First-principles data

| formula | symmetry | theory | result |
|---|---|---|---|
| CsO4Br | I41/amd | HSE06+BSE | binding energy of the lowest direct exciton 3.526 eV; energy of the lowest bright exciton 4.221 eV |
| Rb2NaScCl6 | Fm-3m | G0W0+BSE | binding energy of the lowest direct exciton 1.910 eV; energy of the lowest bright exciton 6.431 eV; onset of strong absorption (10 per μm) 6.268 eV; reflectance at 589 nm 6.383 %; refractive index at 589 nm 1.676 |